Formula	Space group	System	Method	Result
Ge₂SiS₄	No. 14	(110) surface plane, outermost layer GeS, subsurface S	r2SCAN+rVV10	change in distance of the outermost S atoms from the slab midplane on relaxation -0.02 Å; change in distance of the outermost Ge atoms from the slab midplane on relaxation -0.09 Å
wurtzite-stannite Ag₂HgSnSe₄	-	(010) surface plane, outermost layer 2 Se, subsurface 2 Ag	r2SCAN+rVV10	change in distance of the outermost Se atoms from the slab midplane on relaxation 0.13 Å
Y2Pd5Si2	P4/mmm	(001) surface, ending in half a plane of Y over Si	r2SCAN	change in distance of the outermost Y atoms from the slab midplane on relaxation -0.37 Å
nevskite (bismuth monoselenide)	-	(0001) surface plane, outermost layer Se, subsurface Bi, Se, Bi, Se and Bi	r2SCAN+rVV10	change in distance of the outermost Se atoms from the slab midplane on relaxation 0.00 Å